Calculated properties

crystal  space group  case  method  remark  result
intermetallic TaCo6Al  #187  neutral interstitial hydrogen, 24-atom supercell, elemental reference states  r²SCAN+rVV10  doubtful: it includes the strain energy of another functional's geometry  formation energy E_f -0.24 eV
titanium tin oxide Ti2SnO6  #162  zirconium on the titanium site, sublattice concentration 1/6  LDA  -  calculated maximum bandgap in the neighbourhood of the Fermi energy 1.766 eV; calculated electronic gap between occupied and empty levels 1.766 eV